{"compound": "VTiCs2Br6", "space_group": "No. 164", "method": "r²SCAN+U", "formation energy per atom [eV/atom]": -1.67}